Formula; Symmetry; Case; Functional; Remark; Result
Pd5Te2(100) slab; C2/m, monoclinic; 12.4 Å thick layer; SG4; doubtful: it includes the strain energy of another functional's geometry; surface energy γ 1.29 J m⁻²
Au4Si; -; (110) film, about 8 Å thick, with Cu for the outermost Au; HSE06; -; valence band maximum below the vacuum level 4.83 eV
Sr2AgCu3P4; P-4m2; neutral Cu vacancy (5-fold site), 30-atom cell, from the pure elements; PET-MAD-S 1.6 (machine-learned potential); -; defect formation enthalpy ΔH_f 0.93 eV
Ge6SnTe8; R-3, rhombohedral; atomically thin sheet, 1L; HSEsol; -; E_vac − E_CBM 4.97 eV
Y4Ga2SnGe3; Cm; -; r2SCAN; -; "aggregate shear-wave velocity V_S 2.559 km s⁻¹; θ_D from the mean sound velocity 300.3 K"
MgMn2Cl6; C2/m; sheet, 1 layer; LDA; not the ground state; E_vac − E_CBM 4.77 eV
Mg6Ga5Al(001) slab; Immm, orthorhombic; 6.4 Å thick layer; MACE-MPA-0 (machine-learned potential); -; surface energy γ 0.60 J m⁻²
Sr6MgAg; -; (100) film, about 9 Å thick ({110} on the underlying tetragonal axes); r2SCAN; -; work function 2.66 eV